DFT results

DFT (PBE) predicts that ordered AgIn<sub>0.5</sub>Ga<sub>0.5</sub>Te<sub>2</sub> (Ama2) has a formation energy per atom of -0.24 eV/atom.